We ran MACE-MPA-0 (machine-learned potential) on LiNbO2 (P63/mmc) (+3% biaxial strain in the (0001) plane) and found that its energy relative to the unstrained cell is 25.42 meV/atom and its mean in-plane stress, positive in tension is 12.92 GPa.
We ran GGA-PBEsol on Zn2STe (P3m1, trigonal) (ε = -2.25% along [1-100], all other strain components zero) and found that its energy relative to the unstrained cell is 4.755 meV/atom and its uniaxial stress, positive in tension is -2.301 GPa.
When FePtPd2Ni4 intermetallic (Pmm2, orthorhombic) (biaxially strained by +1% in the (010) plane) is calculated with PET-OMat-S (machine-learned potential), the energy relative to the unstrained cell is 1.704 meV/atom and the mean in-plane stress, positive in tension is 2.068 GPa.
When In2GaAs3 (I-4m2) (-2.4% biaxial strain in the (001) plane) is calculated with GGA-PBE, the energy relative to the unstrained cell is 8.657 meV/atom and the mean in-plane stress, positive in tension is -2.060 GPa.
We ran GGA-PBEsol on Al2NP (P3m1, trigonal) ((0001) in-plane biaxial strain of +1.5%, no out-of-plane cell relaxation) and found that its energy relative to the unstrained cell is 5.320 meV/atom and its mean in-plane stress, positive in tension is 3.736 GPa.
We ran GFN1-xTB (tight binding) on Pb5Se3Te2 (C2/m, monoclinic) (biaxially strained by +1% in the (001) plane) and found that its energy relative to the unstrained cell is 2.357 meV/atom and its mean in-plane stress, positive in tension is 1.369 GPa.
When Ga5AlN5P (P3m1) (+4.5% biaxial strain in the (0001) plane, other dimensions held) is calculated with PET-OMAD-S (machine-learned potential), the energy relative to the unstrained cell is 52.53 meV/atom and the mean in-plane stress, positive in tension is 13.60 GPa.
When CdHgSSe (Pmm2, orthorhombic) ((001) in-plane biaxial strain of +3.6%, no out-of-plane cell relaxation) is calculated with Stillinger-Weber (force field), the energy relative to the unstrained cell is 26.39 meV/atom and the mean in-plane stress, positive in tension is 4.170 GPa.
We ran GGA-PBEsol on BST 50/50 (Imm2, orthorhombic) (under uniaxial strain of +2.4% in the [100] direction) and found that its energy relative to the unstrained cell is 4.898 meV/atom and its uniaxial stress, positive in tension is 5.285 GPa.
When Cs2Sn2Br3I3 (Cmmm, orthorhombic) (under uniaxial strain of -1% in the [100] direction) is calculated with r²SCAN, the energy relative to the unstrained cell is 0.594 meV/atom and the uniaxial stress, positive in tension is -0.441 GPa.
When Ag2MgHgAs2S6 (P1) (+1.5% uniaxial strain along [100], other dimensions held) is calculated with r²SCAN, the energy relative to the unstrained cell is 1.086 meV/atom and the uniaxial stress, positive in tension is 1.113 GPa.
We ran MACE-MPA-0 (machine-learned potential) on Al2PAs (P3m1, trigonal) (biaxially strained by +1% in the (0001) plane) and found that its energy relative to the unstrained cell is 2.296 meV/atom and its mean in-plane stress, positive in tension is 1.658 GPa.